Computed values

Within DFT-PBEsol, Ag4Cl3Br (I-42m) (uniaxial strain ε = +0.75% along [001]) (remark: doubtful) is found to have an average high-frequency dielectric constant of 4.417 and a polarization-averaged long-wavelength refractive index of 2.102. GaAlBAs3 (C2221) was studied in DFT-PBEsol (remark: doubtful), where its average high-frequency dielectric constant equals 12.28, its mean κ_lat (T = 300 K) equals 32.06 W m-1 K-1, its κ_l,avg (300 K, no isotope scattering) equals 32.63 W m-1 K-1 and its polarization-averaged long-wavelength refractive index equals 3.504. Ga2AlIn4P7 (Imm2) was studied in DFT-PBEsol (remark: doubtful), where its average high-frequency dielectric constant equals 10.64 and its polarization-averaged long-wavelength refractive index equals 3.263. LaSeF (R-3m) (at the lattice parameters of LaSF) was studied in DFT-r2SCAN, where its average high-frequency dielectric constant equals 4.949, its polarization-averaged long-wavelength refractive index equals 2.225 and its double refraction (n_e − n_o) equals 0.056. Cs2Na2Mg4As3P (I4mm) (at p = 4 GPa) was studied in DFT-PBEsol (remark: doubtful), where its average high-frequency dielectric constant equals 7.644 and its polarization-averaged long-wavelength refractive index equals 2.765. KRbAgRhF6 (F-43m) was studied in DFT-r2SCAN, where its average high-frequency dielectric constant equals 3.151, its polarization-averaged long-wavelength refractive index equals 1.775 and its double refraction (n_e − n_o) equals 0.000. Within DFT-PBEsol, Cu2CdSiS4 (Pmn21) (remark: doubtful) is found to have an average high-frequency dielectric constant of 7.827 and a polarization-averaged long-wavelength refractive index of 2.798. zincblende CaO was studied in DFT-PBEsol, where its average high-frequency dielectric constant equals 3.338, its polarization-averaged long-wavelength refractive index equals 1.827 and its double refraction (n_e − n_o) equals 0.000. When CaO (lime, cubic, Fm-3m) is measured, the refractive index is 1.837 (at 589 nm). When CaO (rocksalt, Fm-3m) is measured, the electronic permittivity is 3.33. Within DFT-PBEsol, RbCaAt3 (P63/mmc) is found to have an average high-frequency dielectric constant of 4.037, a polarization-averaged long-wavelength refractive index of 2.009 and a double refraction (n_e − n_o) of -0.021. MgCd4O5 (I-4) was studied in r²SCAN+D4 (remark: doubtful), where its average high-frequency dielectric constant equals 5.217 and its polarization-averaged long-wavelength refractive index equals 2.284. Within DFT-r2SCAN, TiSn3O8 (Immm) is found to have an average high-frequency dielectric constant of 4.664 and a polarization-averaged long-wavelength refractive index of 2.159. AgAuC2N2S2 (Pmn21) was studied in DFT-PBEsol, where its average high-frequency dielectric constant equals 4.750 and its polarization-averaged long-wavelength refractive index equals 2.179. LuScAl2O6 (R3) was studied in DFT-PBEsol, where its average high-frequency dielectric constant equals 4.194, its polarization-averaged long-wavelength refractive index equals 2.048 and its double refraction (n_e − n_o) equals -0.056. Within DFT-PBEsol, Zn2Cd2SeTe3 (C2) (remark: doubtful) is found to have an average high-frequency dielectric constant of 8.882 and a polarization-averaged long-wavelength refractive index of 2.980. Within DFT-r2SCAN, TiPb2O6 (P-31m) is found to have an average high-frequency dielectric constant of 7.226 and a polarization-averaged long-wavelength refractive index of 2.688. Ga2Al2P3Sb (Cm) was studied in DFT-PBEsol (remark: doubtful), where its average high-frequency dielectric constant equals 10.85 and its polarization-averaged long-wavelength refractive index equals 3.293.